First-principles data

1. gaseous SiCl(SH), name: chloro(sulfanyl)silicon: binary-encounter-Bethe (BEB) theory on Hartree-Fock orbitals with an ωB97M-V threshold (remark: not checked against measurements) k_ion (Maxwellian electrons, kBT = 2 eV) 3.7e-16 m³/s, k_ion (Maxwellian electrons, kBT = 3 eV) 2.8e-15 m³/s, k_ion (Maxwellian electrons, kBT = 5 eV) 1.7e-14 m³/s, k_ion (Maxwellian electrons, kBT = 10 eV) 8.2e-14 m³/s
2. Si(100)-(2×1) with 0.5 ML OH and 0.5 ML H (one of each on every dimer, OH all on one side of the row), band of the antisymmetric C-H stretch of CH3 bonded to C (6 modes per cell) at the reacting site after the step O-H* + Hf(NEtMe)4 → O-Hf(NEtMe)3* + HNEtMe, 1.2 nm² cell: rev-vdW-DF2 (remark: the product may have lower forms) ⟨d⟩ of the stretching bonds 1.102 angstrom